Calculated properties

Within ωB97M-V without VV10//ωB97X-D3(BJ), gaseous Al(OH) (name: hydroxoaluminium) is found to have a permanent dipole moment of 0.77 D.
The reaction Si-CH3 + H2O → Si-OH + CH4 of one molecule with one Si-CH3 bond in amorphous Si$_{40}$C$_{44}$H$_{60}$ (SiC:H, [H] = 42 at.%) (at one 1.88 Å bond picked as typical, with the attacked Si bonded to 1 H and 3 C, and the leaving C to 3 H and 1 Si at angles of 109°, 111° and 115° to the bond, in the product) was studied in r2SCAN+rVV10 (remark: the glass is a bond-switching model), where its distance of the molecule's oxygen atom from the attacked silicon atom equals 1.67 angstrom.
CH$_{3}$NC(CH$_{3}$)NCH* → CH$_{3}$NC(CH$_{3}$)NC* + H* on Cu(111) was studied in harmonic transition-state theory on r2SCAN+rVV10//rev-vdW-DF2 (remark: the same calculation in rev-vdW-DF2 missed its lab check on barriers), where its log10 k$_{fwd}$ (s⁻¹) at 200 °C equals 4.4, its log10 k$_{fwd}$ (s⁻¹) at 300 °C equals 6.0, its log10 k$_{fwd}$ (s⁻¹) at 400 °C equals 7.2 and its log10(k$_{rev}$/s⁻¹) at 300 °C, per site at unit coverages equals 6.2.
SnO$_{2}$:F (P42/mnm, 2.08% of the O sublattice, [F] = 1.1×10²¹ cm⁻³) (neutral dopants on a regular lattice, r2SCAN cell of the dopant-free crystal, SOC off) was studied in r²SCAN (remark: the same calculation in HSE06 missed its lab check), where its computed bandgap shift upon doping, measured between the host-like band edges equals -0.057 eV.
Within LAK on r2SCAN geometries, an O atom (bonded to 3 In and 1 Zn at 2.03 to 2.36 Å) in amorphous In-Zn mixed oxide with a molar In-to-Zn ratio of 5:1 (non-defective cell, melt-quench realization 1) (remark: such values missed their lab check; a learned potential made the glass) is found to have a NQCC C_Q for ¹⁷O of 1.91 MHz.
adsorbed SiHCl$_{2}$ on Si/Ti-terminated Ti$_{5}$Si$_{3}$(0001) was studied in rev-vdW-DF2 (remark: the program warned about an electronic state; some starts fell apart, so it may be short-lived), where its q$_{Bader}$(ads) equals -0.87 e, its Δφ on adsorption at 1.44 nm² per adsorbate equals 0.04 eV and its highest harmonic vibrational frequency of the adsorbate equals 1804 cm^-1.
Mo_4/θ-TaN(0001) with 1 ML NH occupying the next N sites was studied in GGA-PBEsol (remark: an idealized termination; the same calculation in r2SCAN+rVV10 missed its lab check; reactions weren't searched for, so a lower one may exist), where its relative energy of the surface-bond-cleaving geometry versus the lowest-lying intact geometry equals -1.75 eV.
interstitial O in amorphous In-Ga-Zn oxide (In:Ga:Zn = 5:1:3) (charge -1, with O bonded to Ga at 2.06 Å, Zn at 2.10 Å, In at 2.17 Å) was studied in r²SCAN (remark: a learned potential made the glass), where its net Bader charge of that oxygen atom equals -0.97 e.